Ba2NF (space group No. 164) by HSE06@PBE -> calculated energy band gap 2.60 eV
GeSc2Se2Te2 (space group Imm2), at 2 GPa by PBE -> volume per atom 25.7 Å³/atom
HfSi3C2Ge2 (space group P3m1) by PBEsol -> density of electronic states g(E) within roughly 0.2 eV on either side of the Fermi level 0.291 states/eV per atom
Ba3Au2O6 (space group No. 139) by optB86b-vdW -> density of electronic states g(E) within roughly 0.4 eV on either side of the Fermi level 0.438 states/eV per atom
ZrSi5N8 (space group No. 6) by GFN1-xTB (tight binding) -> volume per atom 12.0 Å³/atom
ScHf2Nb (space group No. 25), -3% biaxial strain in the (001) plane by MS2 -> density of electronic states g(E) within roughly 0.2 eV on either side of the Fermi level 0.972 states/eV per atom, mean carrier speed at the Fermi energy 2.809 10⁵ m/s, total energy per atom referenced to zero strain 23.60 meV/atom, ⟨σ∥⟩ (tension positive) -6.095 GPa
MgSiAs2 (space group Pna21) by LDA -> electron effective mass 0.37 m_e
MgO (space group F-43m) by r²SCAN -> calculated smallest direct gap 4.414 eV; vs measured: MgO (Fm-3m): band gap = 7.8 eV (direct)
HfO2 (space group No. 29), at 5 GPa by r²SCAN -> first-shell O bond distance (max.) 2.202 angstrom, dilatation ΔV/V -2.049 %
Ga2NP (space group No. 156) by rev-vdW-DF2 -> ΔEf 0.04 eV per atom
CeAl4 (space group No. 139) by PBEsol -> volumetric mass density 4.155 g/cm^3, average nearest-neighbor distance 2.688 angstrom, lattice parameter a 4.187 angstrom, c-axis lattice parameter 11.31 angstrom, average Ce-site bond length (16 nearest neighbors) 3.365 angstrom; vs measured: density = 4.253 g/cm³ (tetragonal, X-ray density), a = 4.374, c = 10.12 Å (D1_3 type, body-centred tetragonal, X-ray diffraction)
SnGe4SeTe4 (space group No. 160) by PBEsol -> calculated smallest direct gap 0.436 eV
Hf4Al2CN (space group P-3m1), -2.4% biaxial strain in the (0001) plane, other dimensions held by PBE (remark: doubtful) -> total energy per atom referenced to zero strain 21.95 meV/atom
In3GaTe2Se2 (space group P3m1), -4.5% uniaxial strain along [1-100], other dimensions held by PBE+D3(BJ) -> lowest optical-branch frequency at the BZ center (negative for an imaginary mode) 18.06 1/cm
FeCo3Ni (space group R3m) by PET-OMat-S (machine-learned potential) -> C44 62.43 GPa, VRH Poisson's ratio 0.305, polycrystalline longitudinal elastic wave velocity vl 5.573 km/s, polycrystalline shear wave velocity 2.954 km/s, elastic Debye temperature θD 442.0 K
FeCoB2 (space group No. 31) by PET-OMat-S (machine-learned potential) -> VRH shear modulus G 139.4 GPa, VRH-averaged elastic modulus E 357.9 GPa